Al4IrRh (C2/m) was studied in r2SCAN, where its ε_2^inter(3 eV) equals 19 and its ε_2^inter(5 eV) equals 14.
Within r2SCAN, AlZn17Ca (R3m) is found to have an enthalpy of formation of -0.06 eV per atom.